Relaxed structures from a DFT study of these cases:
- a 2-atom In cluster on α-cristobalite SiO2(101) with 2.4 OSiMe3 and 2.4 OH per nm²
- a single In adatom on α-cristobalite SiO2(101) with 2.4 OSiMe3 and 2.4 OH per nm²
- a 3-atom In cluster on α-cristobalite SiO2(101) with 2.4 OSiMe3 and 2.4 OH per nm²
- a 4-atom In cluster on α-cristobalite SiO2(101) with 2.4 OSiMe3 and 2.4 OH per nm²
- a 5-atom In cluster on α-cristobalite SiO2(101) with 2.4 OSiMe3 and 2.4 OH per nm²
- a 6-atom In cluster on α-cristobalite SiO2(101) with 2.4 OSiMe3 and 2.4 OH per nm²

They can include metastable forms and reference structures, such as a clean host or a free molecule. Learned potentials proposed many of the starting structures, and made any amorphous part.

A slab (C12H48In2O64Si36, net moment 2 μB), relaxed in r2SCAN+rVV10 with the first 40 atoms held:
162
Lattice="12.8567 0 0 -2.0524 12.6918 0 0 0 30.6" pbc="T T F"
H 7.08 2.814 2
H 3.353 5.987 2
H -0.375 9.16 2
H 8.755 12.333 2
H 1.73 0.184 2.474
H 10.859 3.357 2.474
H 7.132 6.53 2.474
H 3.405 9.703 2.474
O 5.86 1.102 3.332
O 2.133 4.275 3.332
O 11.262 7.448 3.332
O 7.535 10.621 3.332
Si 6.589 2.542 3.355
Si 2.862 5.715 3.355
Si -0.866 8.888 3.355
Si 8.264 12.061 3.355
Si 2.254 0.294 3.843
O 9.266 0.518 3.774
Si 11.383 3.467 3.843
O 5.539 3.691 3.774
Si 7.656 6.64 3.843
O 1.812 6.864 3.774
Si 3.929 9.813 3.843
O 10.942 10.037 3.774
O 0 2.816 3.898
O 9.129 5.989 3.898
O 5.402 9.162 3.898
O 1.675 12.335 3.898
Si 5.232 0.017 4.345
O 2.383 1.84 4.29
Si 1.505 3.19 4.345
O 11.512 5.013 4.29
Si 10.634 6.363 4.345
O 7.785 8.186 4.29
Si 6.907 9.536 4.345
O 4.058 11.358 4.29
O 7.806 2.577 4.414
O 4.078 5.75 4.414
O 0.351 8.923 4.414
O 9.48 12.096 4.414
Si 9.105 1.72 4.841
Si 5.375 4.892 4.846
Si 1.648 8.069 4.838
O 10.409 2.673 4.867
O 6.682 5.844 4.867
O 2.958 9.016 4.866
Si 10.778 11.234 4.851
O -0.775 12.191 4.867
O 5.283 0.64 5.837
O 10.673 7 5.83
O 6.954 10.157 5.839
O 1.504 3.805 5.853
O 8.907 1.114 6.321
O 5.165 4.298 6.331
O 1.427 7.486 6.321
O 10.587 10.615 6.33
O 2.122 11.411 7.218
Si 4.842 0.189 7.322
O 0.477 1.907 7.315
O 9.63 5.077 7.252
Si 10.264 6.564 7.328
O 5.912 8.221 7.253
Si 6.529 9.713 7.33
Si 1.122 3.385 7.372
O 3.653 6.939 7.627
O 11.105 0.58 7.723
O 7.377 3.775 7.686
Si 9.603 1.16 7.776
Si 5.865 4.325 7.787
Si 2.159 7.53 7.756
O -0.091 10.06 7.758
Si -1.592 10.656 7.8
O 3.739 1.214 7.899
O 9.155 7.581 7.915
O 5.406 10.723 7.904
O 0.041 4.396 8.034
O 6.114 0.222 8.316
Si 12.588 0.868 8.311
O 9.667 2.675 8.345
O 2.435 3.44 8.313
Si 8.86 4.069 8.258
O 11.558 6.624 8.287
Si 5.115 7.228 8.253
O 7.79 9.779 8.331
Si 1.402 10.416 8.278
O -1.486 12.178 8.331
O 5.919 5.833 8.384
O 2.244 9.036 8.354
O 8.72 0.239 8.758
O 5.02 3.379 8.779
O 1.312 6.608 8.76
O 10.367 9.77 8.806
Si 5.319 12.042 8.837
Si 3.65 2.52 8.851
Si -0.065 5.769 8.886
Si 9.018 8.88 8.877
O 12.585 1.391 9.84
O 8.832 4.674 9.767
O 5.023 7.84 9.753
O 1.425 11.058 9.77
H 8.365 5.502 9.913
H 4.654 8.722 9.868
H 1.026 11.925 9.897
H 11.986 2.103 10.117
H 0.066 8.63 10.3
O 3.409 2.029 10.362
O 8.738 8.39 10.372
O 5.133 11.598 10.372
O -0.289 5.532 10.468
H 7.609 1.985 10.728
H 11.276 8.345 10.851
H 5.899 1.628 10.957
H 4.064 4.966 11.201
C -0.535 8.308 11.153
H 2.426 6.902 11.264
C 6.884 1.543 11.419
H 1.024 3.765 11.372
H 6.328 9.78 11.485
H 9.774 0.071 11.56
Si 0.005 6.621 11.707
H 5.371 3.925 11.762
H 7.244 5.967 11.809
Si 5.279 12.466 11.788
Si 3.229 2.714 11.872
C 4.335 4.214 11.947
Si 8.223 8.235 11.937
H -0.383 9.047 11.943
H 8.992 5.851 12.032
H 5.763 8.21 12.042
H 0.866 2.152 12.065
In 10.443 2.971 12.132
C 1.43 3.087 12.123
C 1.811 6.691 12.141
C 6.532 8.969 12.183
H 6.894 2.154 12.326
C 8.104 6.417 12.316
C 7.054 12.453 12.37
H 2.169 5.768 12.593
H 3.125 11.603 12.597
H 9.637 10.113 12.72
H 7.398 11.483 12.729
H 4.291 4.693 12.929
H 1.973 7.5 12.859
H 3.213 0.502 12.965
H 10.828 5.975 12.999
C 4.142 11.627 12.993
C 3.716 1.455 13.149
H 1.257 3.517 13.113
H 10.407 8.572 13.088
C 9.448 9.088 13.05
H 4.462 10.595 13.147
H 9.222 0.469 13.201
H 4.788 1.272 13.181
C -0.952 6.01 13.188
H 6.443 9.36 13.199
H 7.95 6.26 13.387
H -0.607 5.008 13.469
H -0.79 6.663 14.049
H 4.117 12.123 13.966
H 3.406 1.801 14.138
H 9.054 9.132 14.069
In 9.969 3.603 15.008

A slab (C12H48In2O64Si36, net moment 2 μB), relaxed in r2SCAN+rVV10 with the first 40 atoms held:
162
Lattice="12.8567 0 0 -2.0524 12.6918 0 0 0 30.6" pbc="T T F"
H 7.08 2.814 2
H 3.353 5.987 2
H -0.375 9.16 2
H 8.755 12.333 2
H 1.73 0.184 2.474
H 10.859 3.357 2.474
H 7.132 6.53 2.474
H 3.405 9.703 2.474
O 5.86 1.102 3.332
O 2.133 4.275 3.332
O 11.262 7.448 3.332
O 7.535 10.621 3.332
Si 6.589 2.542 3.355
Si 2.862 5.715 3.355
Si -0.866 8.888 3.355
Si 8.264 12.061 3.355
Si 2.254 0.294 3.843
O 9.266 0.518 3.774
Si 11.383 3.467 3.843
O 5.539 3.691 3.774
Si 7.656 6.64 3.843
O 1.812 6.864 3.774
Si 3.929 9.813 3.843
O 10.942 10.037 3.774
O 0 2.816 3.898
O 9.129 5.989 3.898
O 5.402 9.162 3.898
O 1.675 12.335 3.898
Si 5.232 0.017 4.345
O 2.383 1.84 4.29
Si 1.505 3.19 4.345
O 11.512 5.013 4.29
Si 10.634 6.363 4.345
O 7.785 8.186 4.29
Si 6.907 9.536 4.345
O 4.058 11.358 4.29
O 7.806 2.577 4.414
O 4.078 5.75 4.414
O 0.351 8.923 4.414
O 9.48 12.096 4.414
Si 9.103 1.722 4.836
Si 5.377 4.891 4.848
Si 1.648 8.068 4.839
O 10.41 2.671 4.868
O 6.681 5.846 4.867
O 2.957 9.016 4.867
Si 10.778 11.235 4.855
O -0.775 12.192 4.867
O 5.277 0.64 5.835
O 1.525 3.809 5.848
O 10.673 7.006 5.828
O 6.935 10.156 5.844
O 8.88 1.121 6.311
O 5.185 4.294 6.335
O 1.432 7.469 6.319
O 10.598 10.632 6.345
O 9.638 5.068 7.23
O 2.14 11.412 7.244
Si 4.853 0.194 7.327
O 0.511 1.895 7.303
Si 10.267 6.556 7.323
O 5.895 8.226 7.263
Si 6.52 9.715 7.342
Si 1.142 3.38 7.36
O 11.11 0.578 7.628
O 3.654 6.914 7.647
Si 9.611 1.156 7.745
O 7.393 3.767 7.716
Si 5.881 4.322 7.794
Si 2.16 7.512 7.757
O -0.089 10.102 7.8
Si -1.601 10.67 7.826
O 3.749 1.222 7.901
O 9.157 7.562 7.924
O 0.04 4.383 7.998
O 5.411 10.718 7.956
O 6.14 0.247 8.298
Si 12.56 0.886 8.28
O 9.704 2.666 8.327
O 2.441 3.445 8.317
Si 8.89 4.059 8.255
O 11.563 6.616 8.279
Si 5.117 7.218 8.263
O 2.251 9.021 8.335
O 7.795 9.767 8.328
Si 1.422 10.41 8.299
O 5.94 5.833 8.384
O -1.541 12.186 8.392
O 8.753 0.232 8.739
O 5.025 3.387 8.787
O 1.307 6.597 8.767
O 10.368 9.752 8.818
Si 3.658 2.523 8.856
Si -0.064 5.747 8.866
Si 9.016 8.865 8.88
Si 5.332 12.068 8.852
O 12.439 1.488 9.784
O 8.918 4.658 9.762
O 5.043 7.82 9.77
O 1.499 11.002 9.805
H 12.038 2.357 9.891
H 8.42 5.46 9.942
H 4.636 8.683 9.896
H 0.957 11.765 10.043
O 3.405 2.038 10.366
O -0.302 5.426 10.425
O 8.736 8.38 10.382
O 5.143 11.71 10.406
H 0.01 8.548 10.52
H 7.692 2.156 10.654
H 11.165 8.236 10.885
H 5.997 1.766 10.955
H 3.879 5.008 11.171
H 9.898 0.322 11.294
H 6.848 6.051 11.319
C -0.678 8.155 11.274
H 6.355 9.87 11.317
C 7.003 1.708 11.375
H 0.942 3.669 11.412
H 2.244 6.826 11.574
H 5.25 4.042 11.716
Si -0.187 6.425 11.76
Si 5.448 12.644 11.76
Si 3.195 2.716 11.87
C 4.204 4.282 11.92
Si 8.052 8.132 11.867
H 0.844 2.021 12.014
H 8.43 5.638 12.027
C 1.374 2.972 12.132
C 7.596 6.339 12.065
C 6.514 9.145 12.115
In -1.183 11.716 12.088
C 7.272 12.637 12.145
H 5.634 8.503 12.161
H -0.587 8.803 12.153
H 7.036 2.329 12.274
C 1.563 6.531 12.377
H 7.66 11.651 12.399
H 10.524 5.613 12.687
H 1.925 5.599 12.806
H 3.383 11.816 12.813
H 4.156 4.77 12.896
H 3.402 0.508 12.983
H 9.532 0.604 12.994
C 11.555 5.665 13.04
H 7.114 6.217 13.04
H 9.55 9.716 12.964
H 1.171 3.346 13.139
H 10.214 8.077 13.146
H 6.583 9.695 13.055
C 4.427 11.895 13.121
H 4.88 1.444 13.186
C 3.794 1.516 13.157
H 1.618 7.302 13.151
C 9.298 8.663 13.153
H 11.881 4.644 13.252
H 4.775 10.89 13.361
H 11.57 6.222 13.979
H 4.466 12.491 14.036
H 3.453 1.833 14.147
H 8.849 8.599 14.147
In 11.006 11.006 14.934

A slab (C12H48In2O64Si36, net moment 2 μB), relaxed in r2SCAN+rVV10 with the first 40 atoms held:
162
Lattice="12.8567 0 0 -2.0524 12.6918 0 0 0 30.6" pbc="T T F"
H 7.08 2.814 2
H 3.353 5.987 2
H -0.375 9.16 2
H 8.755 12.333 2
H 1.73 0.184 2.474
H 10.859 3.357 2.474
H 7.132 6.53 2.474
H 3.405 9.703 2.474
O 5.86 1.102 3.332
O 2.133 4.275 3.332
O 11.262 7.448 3.332
O 7.535 10.621 3.332
Si 6.589 2.542 3.355
Si 2.862 5.715 3.355
Si -0.866 8.888 3.355
Si 8.264 12.061 3.355
Si 2.254 0.294 3.843
O 9.266 0.518 3.774
Si 11.383 3.467 3.843
O 5.539 3.691 3.774
Si 7.656 6.64 3.843
O 1.812 6.864 3.774
Si 3.929 9.813 3.843
O 10.942 10.037 3.774
O 0 2.816 3.898
O 9.129 5.989 3.898
O 5.402 9.162 3.898
O 1.675 12.335 3.898
Si 5.232 0.017 4.345
O 2.383 1.84 4.29
Si 1.505 3.19 4.345
O 11.512 5.013 4.29
Si 10.634 6.363 4.345
O 7.785 8.186 4.29
Si 6.907 9.536 4.345
O 4.058 11.358 4.29
O 7.806 2.577 4.414
O 4.078 5.75 4.414
O 0.351 8.923 4.414
O 9.48 12.096 4.414
Si 9.104 1.723 4.833
Si 5.378 4.892 4.848
Si 1.647 8.066 4.838
O 10.411 2.671 4.867
O 6.681 5.847 4.866
O 2.955 9.015 4.867
Si 10.78 11.235 4.852
O -0.775 12.193 4.867
O 5.265 0.638 5.834
O 1.533 3.812 5.843
O 10.677 7.004 5.829
O 6.925 10.158 5.847
O 8.879 1.125 6.307
O 5.197 4.298 6.338
O 1.42 7.454 6.31
O 10.608 10.624 6.34
O 9.589 5.092 7.219
Si 4.82 0.23 7.333
O 0.469 1.926 7.299
Si 10.233 6.573 7.319
O 5.817 8.27 7.26
Si 6.481 9.742 7.347
O 2.093 11.454 7.275
Si 1.115 3.407 7.35
O 11.094 0.577 7.646
Si 9.602 1.178 7.744
O 3.617 6.882 7.669
O 7.373 3.775 7.781
Si 5.866 4.352 7.809
Si 2.137 7.52 7.752
Si -1.611 10.672 7.826
O 3.734 1.292 7.872
O 0.016 4.44 7.936
O 9.122 7.597 7.887
O -0.104 10.091 7.853
O 5.394 10.77 7.96
O 6.106 0.288 8.302
Si 12.55 0.894 8.274
O 9.714 2.693 8.306
O 2.389 3.477 8.336
Si 8.885 4.079 8.269
O 11.504 6.63 8.311
Si 5.077 7.239 8.265
O 2.274 9.043 8.273
O 7.746 9.768 8.349
Si 1.415 10.416 8.32
O 5.937 5.875 8.368
O -1.541 12.199 8.366
O 8.723 0.284 8.743
O 4.975 3.454 8.804
O 1.248 6.661 8.783
O 10.334 9.768 8.809
Si 3.623 2.566 8.857
Si -0.098 5.769 8.855
Si 8.983 8.874 8.875
Si 5.303 12.12 8.856
O 12.454 1.476 9.789
O 8.967 4.676 9.774
O 5 7.842 9.771
O 1.538 10.967 9.834
H 12.054 2.343 9.917
H 4.572 8.695 9.896
H 8.414 5.433 9.993
H 0.811 11.432 10.275
O 3.37 2.069 10.362
O -0.314 5.367 10.397
O 8.741 8.364 10.377
O 5.119 11.792 10.418
H 7.52 2.244 10.524
H -0.104 8.484 10.809
H 5.861 1.813 10.936
H 6.644 6.12 10.918
H 11.027 8.081 10.887
H 6.392 9.934 11.136
H 9.832 0.637 11.222
H 3.637 5.059 11.155
C 6.888 1.808 11.303
H 0.798 3.509 11.447
C -0.88 8.001 11.413
Si 7.476 0.092 11.731
H 5.08 4.184 11.662
In 10.915 11.473 11.744
Si -0.375 6.247 11.809
C 7.237 6.347 11.807
Si 7.92 8.083 11.795
Si 3.125 2.73 11.864
C 4.028 4.358 11.898
H 2.028 6.802 11.91
H 0.852 1.851 12.044
H 7.995 5.575 11.955
C 6.544 9.31 12.016
C 9.305 0.197 12.072
H 6.948 2.472 12.17
C 1.294 2.845 12.156
H 5.599 8.805 12.229
H 7.709 11.919 12.275
H 10.294 5.281 12.43
H -0.979 8.552 12.358
C 1.299 6.379 12.605
H 6.547 6.273 12.653
H 3.432 0.554 12.935
H 9.483 0.837 12.941
H 3.977 4.847 12.873
C 11.284 5.325 12.89
H 6.769 9.969 12.855
H 3.458 11.871 12.908
H 11.631 4.296 13.012
H 1.685 5.429 12.967
C 3.801 1.565 13.145
H 4.887 1.521 13.166
H 1.078 3.194 13.169
H 9.904 7.547 13.22
C 9.085 8.263 13.234
C 4.506 12.04 13.165
H 9.508 9.27 13.298
In 0.524 10.668 13.292
H 4.929 11.075 13.444
H 1.232 7.061 13.459
H 11.188 5.764 13.885
H 4.539 12.689 14.044
H 3.449 1.848 14.141
H 8.515 8.096 14.154

A slab (C12H48In2O64Si36, net moment 2 μB), relaxed in r2SCAN+rVV10 with the first 40 atoms held:
162
Lattice="12.8567 0 0 -2.0524 12.6918 0 0 0 30.6" pbc="T T F"
H 7.08 2.814 2
H 3.353 5.987 2
H -0.375 9.16 2
H 8.755 12.333 2
H 1.73 0.184 2.474
H 10.859 3.357 2.474
H 7.132 6.53 2.474
H 3.405 9.703 2.474
O 5.86 1.102 3.332
O 2.133 4.275 3.332
O 11.262 7.448 3.332
O 7.535 10.621 3.332
Si 6.589 2.542 3.355
Si 2.862 5.715 3.355
Si -0.866 8.888 3.355
Si 8.264 12.061 3.355
Si 2.254 0.294 3.843
O 9.266 0.518 3.774
Si 11.383 3.467 3.843
O 5.539 3.691 3.774
Si 7.656 6.64 3.843
O 1.812 6.864 3.774
Si 3.929 9.813 3.843
O 10.942 10.037 3.774
O 0 2.816 3.898
O 9.129 5.989 3.898
O 5.402 9.162 3.898
O 1.675 12.335 3.898
Si 5.232 0.017 4.345
O 2.383 1.84 4.29
Si 1.505 3.19 4.345
O 11.512 5.013 4.29
Si 10.634 6.363 4.345
O 7.785 8.186 4.29
Si 6.907 9.536 4.345
O 4.058 11.358 4.29
O 7.806 2.577 4.414
O 4.078 5.75 4.414
O 0.351 8.923 4.414
O 9.48 12.096 4.414
Si 9.103 1.723 4.833
Si 5.376 4.891 4.849
Si 1.648 8.067 4.843
O 10.411 2.67 4.867
O 6.682 5.845 4.867
O 2.956 9.016 4.867
Si 10.777 11.235 4.854
O -0.774 12.19 4.867
O 5.281 0.643 5.832
O 1.545 3.804 5.845
O 10.693 6.995 5.831
O 6.917 10.145 5.854
O 8.871 1.13 6.308
O 5.182 4.294 6.337
O 1.43 7.483 6.33
O 10.576 10.64 6.342
O 9.587 5.077 7.208
O 2.133 11.419 7.241
Si 4.843 0.204 7.321
O 0.497 1.888 7.285
Si 1.128 3.374 7.345
Si 10.242 6.553 7.316
O 5.848 8.248 7.295
Si 6.499 9.726 7.361
O 11.098 0.582 7.619
Si 9.606 1.177 7.739
O 3.615 6.929 7.708
O 7.366 3.76 7.758
Si 5.856 4.33 7.806
Si 2.121 7.528 7.787
O -0.11 10.107 7.764
Si -1.621 10.672 7.821
O 3.732 1.233 7.877
O 0.017 4.394 7.927
O 9.133 7.584 7.869
O 5.41 10.749 7.985
O 6.117 0.265 8.307
Si 12.548 0.886 8.271
O 9.705 2.689 8.316
O 2.4 3.438 8.337
Si 8.871 4.072 8.259
O 11.506 6.585 8.318
Si 5.089 7.23 8.3
O 7.777 9.768 8.347
Si 1.386 10.432 8.29
O 5.919 5.845 8.382
O 2.202 9.036 8.375
O -1.556 12.185 8.398
O 8.739 0.271 8.739
O 4.983 3.403 8.794
O 1.248 6.611 8.781
O 10.358 9.744 8.808
Si 3.629 2.519 8.854
Si -0.096 5.717 8.853
Si 9.007 8.855 8.866
Si 5.321 12.107 8.866
O 12.426 1.496 9.768
O 8.928 4.686 9.761
O 5.048 7.804 9.816
O 1.406 11.067 9.782
H 12.044 2.372 9.877
H 1.038 11.945 9.928
H 8.38 5.451 9.963
H 4.526 8.589 10.015
O 3.38 1.989 10.35
O -0.303 5.284 10.389
O 8.761 8.316 10.354
O 5.143 11.817 10.438
H 7.669 2.299 10.591
H 0.001 8.307 10.706
H 11.114 8.069 10.831
H 6.003 1.852 10.963
H 9.96 0.547 11.124
H 3.534 5.009 11.145
H 6.639 6.184 11.132
H 6.549 10.02 11.149
C 7.025 1.838 11.345
C -0.798 7.929 11.354
H 0.779 3.405 11.466
H 5.02 4.185 11.617
Si 7.602 0.108 11.729
Si -0.44 6.159 11.799
Si 8.014 8.126 11.822
Si 3.115 2.655 11.858
C 3.964 4.313 11.87
C 9.444 0.158 12.005
H 0.855 1.725 11.993
H 8.081 5.614 12.019
C 7.328 6.4 11.954
C 6.633 9.354 12.007
C 1.282 2.718 12.147
H 1.959 6.639 12.115
H 5.671 8.847 12.115
H 7.067 2.476 12.233
H 10.185 5.214 12.233
H -0.82 8.564 12.244
H 7.827 11.88 12.246
C 1.172 6.199 12.738
H 9.662 0.836 12.836
C 11.125 5.261 12.785
H 11.463 4.232 12.942
H 3.92 4.788 12.854
H 6.728 6.344 12.869
In 2.009 9.894 12.885
H 6.795 9.966 12.895
H 3.529 0.498 12.98
H 3.581 12.144 13.049
C 3.849 1.532 13.141
H 1.511 5.226 13.088
H 9.701 9.439 13.061
H 4.937 1.559 13.15
H 1.061 3.022 13.174
H 10.047 7.715 13.22
C 9.248 8.452 13.176
C 4.662 12.08 13.202
H 4.935 11.033 13.341
H 1.019 6.842 13.616
H 10.939 5.703 13.765
H 3.5 1.828 14.134
In 3.74 7.783 14.116
H 8.726 8.437 14.138
H 4.891 12.618 14.125

A slab (C12H48In2O64Si36, net moment 2 μB), relaxed in r2SCAN+rVV10 with the first 40 atoms held:
162
Lattice="12.8567 0 0 -2.0524 12.6918 0 0 0 30.6" pbc="T T F"
H 7.08 2.814 2
H 3.353 5.987 2
H -0.375 9.16 2
H 8.755 12.333 2
H 1.73 0.184 2.474
H 10.859 3.357 2.474
H 7.132 6.53 2.474
H 3.405 9.703 2.474
O 5.86 1.102 3.332
O 2.133 4.275 3.332
O 11.262 7.448 3.332
O 7.535 10.621 3.332
Si 6.589 2.542 3.355
Si 2.862 5.715 3.355
Si -0.866 8.888 3.355
Si 8.264 12.061 3.355
Si 2.254 0.294 3.843
O 9.266 0.518 3.774
Si 11.383 3.467 3.843
O 5.539 3.691 3.774
Si 7.656 6.64 3.843
O 1.812 6.864 3.774
Si 3.929 9.813 3.843
O 10.942 10.037 3.774
O 0 2.816 3.898
O 9.129 5.989 3.898
O 5.402 9.162 3.898
O 1.675 12.335 3.898
Si 5.232 0.017 4.345
O 2.383 1.84 4.29
Si 1.505 3.19 4.345
O 11.512 5.013 4.29
Si 10.634 6.363 4.345
O 7.785 8.186 4.29
Si 6.907 9.536 4.345
O 4.058 11.358 4.29
O 7.806 2.577 4.414
O 4.078 5.75 4.414
O 0.351 8.923 4.414
O 9.48 12.096 4.414
Si 9.104 1.722 4.838
Si 5.377 4.892 4.846
Si 1.648 8.067 4.837
O 10.411 2.672 4.867
O 6.682 5.846 4.867
O 2.956 9.016 4.867
Si 10.78 11.234 4.852
O -0.776 12.194 4.867
O 5.262 0.634 5.838
O 1.517 3.814 5.847
O 10.667 7.003 5.829
O 6.947 10.162 5.839
O 8.896 1.124 6.319
O 5.185 4.295 6.332
O 1.425 7.459 6.31
O 10.61 10.618 6.338
O 5.882 8.237 7.241
Si 4.837 0.207 7.338
O 0.495 1.922 7.317
O 9.646 5.076 7.256
Si 10.267 6.568 7.33
Si 6.511 9.722 7.331
O 2.125 11.425 7.275
Si 1.138 3.405 7.366
O 3.656 6.897 7.616
O 11.111 0.593 7.679
O 7.398 3.777 7.705
Si 2.17 7.513 7.738
Si 9.605 1.164 7.765
Si 5.887 4.335 7.787
O -0.089 10.076 7.827
Si -1.594 10.66 7.819
O 3.747 1.251 7.904
O 9.154 7.575 7.927
O 5.4 10.736 7.917
O 0.042 4.407 8.012
Si 5.111 7.224 8.241
O 6.135 0.265 8.295
Si 12.58 0.884 8.282
O 9.692 2.673 8.349
O 2.44 3.468 8.316
Si 8.884 4.07 8.272
O 11.567 6.641 8.28
O 2.283 9.027 8.291
O 7.775 9.769 8.331
Si 1.423 10.402 8.319
O -1.515 12.189 8.349
O 5.949 5.849 8.368
O 8.741 0.234 8.75
O 5.03 3.408 8.784
O 1.316 6.619 8.764
O 10.35 9.771 8.809
Si 5.318 12.068 8.838
Si 3.66 2.55 8.859
Si -0.059 5.777 8.874
Si 9.003 8.877 8.884
O 5.01 7.833 9.742
O 12.531 1.433 9.821
O 8.887 4.66 9.782
O 1.51 10.985 9.823
H 4.613 8.703 9.855
H 12.095 2.276 9.991
H 8.422 5.484 9.954
H 0.726 11.365 10.251
O 3.413 2.102 10.381
O -0.29 5.483 10.44
O 8.725 8.397 10.385
H 0.006 8.587 10.404
O 5.111 11.663 10.377
H 7.658 2.061 10.643
H 5.938 1.752 10.893
H 11.187 8.292 10.871
H 3.949 5.111 11.056
C -0.638 8.23 11.213
C 6.925 1.655 11.346
H 1 3.801 11.404
H 2.308 6.908 11.424
H 6.327 9.861 11.4
H 9.776 0.164 11.481
H 7.008 6.027 11.529
H 5.323 4.142 11.589
Si -0.116 6.524 11.74
C 4.287 4.404 11.818
In -1.507 12.045 11.765
Si 5.291 12.579 11.763
Si 3.269 2.845 11.861
Si 8.108 8.196 11.909
H 5.655 8.366 12.044
H -0.511 8.929 12.046
H 0.931 2.168 12.054
C 1.449 3.132 12.139
H 8.671 5.738 12.079
C 6.482 9.071 12.134
H 6.96 2.287 12.237
C 7.801 6.383 12.196
C 1.663 6.658 12.27
C 7.073 12.559 12.308
H 3.129 11.781 12.621
H 2.048 5.753 12.736
H 7.417 11.59 12.67
H 4.278 4.922 12.78
H 10.645 5.78 12.833
H 9.519 9.948 12.918
H 1.75 7.47 12.998
C 4.151 11.799 13.005
H 9.28 0.594 13.111
H 3.425 0.719 13.112
H 1.258 3.536 13.137
C 11.699 5.819 13.108
H 10.291 8.368 13.123
C 9.335 8.888 13.131
H 6.439 9.521 13.128
H 4.952 1.606 13.209
C 3.869 1.713 13.202
H 7.427 6.246 13.215
H 4.454 10.767 13.188
H 12.015 4.799 13.342
H 11.788 6.412 14.022
H 4.148 12.326 13.962
H 8.923 8.826 14.142
In 12.589 0.869 14.216
H 3.563 2.111 14.175

A slab (C12H48In2O64Si36, net moment 2 μB), relaxed in r2SCAN+rVV10 with the first 40 atoms held:
162
Lattice="12.8567 0 0 -2.0524 12.6918 0 0 0 30.6" pbc="T T F"
H 7.08 2.814 2
H 3.353 5.987 2
H -0.375 9.16 2
H 8.755 12.333 2
H 1.73 0.184 2.474
H 10.859 3.357 2.474
H 7.132 6.53 2.474
H 3.405 9.703 2.474
O 5.86 1.102 3.332
O 2.133 4.275 3.332
O 11.262 7.448 3.332
O 7.535 10.621 3.332
Si 6.589 2.542 3.355
Si 2.862 5.715 3.355
Si -0.866 8.888 3.355
Si 8.264 12.061 3.355
Si 2.254 0.294 3.843
O 9.266 0.518 3.774
Si 11.383 3.467 3.843
O 5.539 3.691 3.774
Si 7.656 6.64 3.843
O 1.812 6.864 3.774
Si 3.929 9.813 3.843
O 10.942 10.037 3.774
O 0 2.816 3.898
O 9.129 5.989 3.898
O 5.402 9.162 3.898
O 1.675 12.335 3.898
Si 5.232 0.017 4.345
O 2.383 1.84 4.29
Si 1.505 3.19 4.345
O 11.512 5.013 4.29
Si 10.634 6.363 4.345
O 7.785 8.186 4.29
Si 6.907 9.536 4.345
O 4.058 11.358 4.29
O 7.806 2.577 4.414
O 4.078 5.75 4.414
O 0.351 8.923 4.414
O 9.48 12.096 4.414
Si 9.104 1.722 4.838
Si 5.377 4.892 4.846
Si 1.648 8.067 4.838
O 10.411 2.672 4.867
O 6.682 5.846 4.867
O 2.956 9.016 4.867
Si 10.78 11.234 4.852
O -0.776 12.194 4.867
O 5.261 0.636 5.836
O 1.518 3.813 5.847
O 10.668 7.005 5.829
O 6.942 10.162 5.84
O 8.896 1.123 6.317
O 5.187 4.295 6.333
O 1.43 7.457 6.312
O 10.609 10.617 6.336
O 5.871 8.246 7.248
Si 4.833 0.215 7.337
O 0.49 1.929 7.326
O 9.637 5.083 7.253
Si 10.26 6.574 7.33
Si 6.506 9.73 7.334
O 2.117 11.435 7.279
Si 1.135 3.411 7.366
O 3.654 6.895 7.636
O 11.111 0.589 7.677
O 7.396 3.773 7.713
Si 2.169 7.517 7.744
Si 9.607 1.168 7.762
Si 5.887 4.337 7.789
O -0.089 10.075 7.823
Si -1.594 10.66 7.817
O 3.743 1.263 7.899
O 9.147 7.583 7.921
O 5.398 10.748 7.923
O 0.039 4.421 7.999
O 6.131 0.276 8.293
Si 12.578 0.883 8.284
O 9.702 2.678 8.338
O 2.434 3.478 8.319
Si 8.885 4.071 8.271
O 11.557 6.646 8.284
Si 5.112 7.226 8.251
O 2.287 9.034 8.286
O 7.771 9.776 8.332
Si 1.42 10.404 8.319
O -1.511 12.19 8.344
O 5.956 5.853 8.365
O 8.738 0.247 8.75
O 5.024 3.418 8.789
O 1.305 6.634 8.772
O 10.348 9.773 8.808
Si 5.314 12.083 8.839
Si 3.655 2.559 8.859
Si -0.066 5.784 8.872
Si 8.999 8.882 8.882
O 12.522 1.422 9.826
O 8.896 4.658 9.781
O 5.026 7.827 9.756
O 1.503 10.971 9.83
H 4.628 8.695 9.879
H 12.099 2.27 9.997
H 8.397 5.459 9.967
H 0.732 11.397 10.238
O 3.403 2.102 10.378
O -0.297 5.469 10.433
O 8.725 8.402 10.384
O 5.107 11.691 10.382
H 0.014 8.581 10.477
H 7.638 2.106 10.62
H 5.928 1.773 10.902
H 11.175 8.279 10.864
H 3.893 5.114 11.065
C -0.666 8.205 11.247
C 6.924 1.691 11.337
H 9.789 0.271 11.409
H 0.963 3.762 11.411
H 6.913 6.069 11.411
H 6.335 9.888 11.35
H 2.26 6.9 11.524
H 5.28 4.162 11.594
C 4.241 4.41 11.824
Si -0.166 6.487 11.755
In -1.536 12 11.754
Si 5.321 12.623 11.755
Si 3.246 2.836 11.861
Si 8.073 8.186 11.892
H 0.918 2.123 12.051
C 1.421 3.095 12.141
H 8.531 5.705 12.057
C 7.68 6.382 12.128
H 5.633 8.454 12.094
H -0.574 8.882 12.102
C 6.488 9.131 12.119
H 6.965 2.326 12.227
C 7.118 12.622 12.244
C 1.595 6.613 12.342
H 7.494 11.649 12.557
H 10.566 5.691 12.74
H 3.191 11.822 12.69
H 4.225 4.925 12.787
H 1.977 5.696 12.786
H 9.525 9.85 12.989
C 4.224 11.852 13.041
H 9.337 0.628 13.07
H 3.43 0.708 13.102
H 1.225 3.489 13.142
C 11.605 5.742 13.067
H 7.24 6.249 13.121
H 1.655 7.4 13.1
H 10.246 8.239 13.136
H 6.493 9.635 13.088
H 4.948 1.612 13.199
C 3.864 1.706 13.196
C 9.306 8.788 13.153
H 4.538 10.825 13.235
H 11.928 4.723 13.292
H 11.64 6.315 13.997
H 4.246 12.398 13.987
H 3.557 2.096 14.172
H 8.878 8.695 14.155
In 12.661 0.789 14.262
